Simulation summary

Q: What does LDA give for Au$_{2}$MoO$_{4}$ [Fd$\bar{3}$m]?
A: The reciprocal of the direction-averaged inverse hole effective mass is 2.533 m0.

Task: estimate the PBEsol result for Fr$_{2}$KInCl$_{6}$ [Fm$\bar{3}$m] (remark: doubtful).
Answer: reciprocal of the direction-averaged inverse hole effective mass 2.240 m0

Q: What does r²SCAN give for Cd7STe6 [I-4m2] (on the lattice of Hg7STe6)?
A: The reciprocal of the direction-averaged inverse hole effective mass is 0.226 m0.

Task: estimate the rVV10 result for O1-nickel dioxide [P$\bar{3}$m1] (remark: doubtful: it relaxed to a cell whose proportions differ from the given one's by over 8%).
Answer: reciprocal of the direction-averaged inverse hole effective mass 3.305 m0